Calculated properties

thermal atomic layer deposition of iridium from Ir(cod)Cp and O2 on the Ir(100) surface, doses: 10 Pa for 2 s then 100 Pa for 10 s, with 5 s purges, cod: 1,5-cyclooctadiene / a mean-field microkinetic model on optB88-vdW//rev-vdW-DF2 (worse than guessing on published processes) (remark: this model missed its lab check; the model has no sink for the precursor's carbon, so any that stays limits growth; no growth of Ir, with solid IrO2 favoured; that may be false, as this functional puts deposition too far uphill) / net areal density of Ir atoms added per cycle at 200 °C: 0.00 atoms/nm²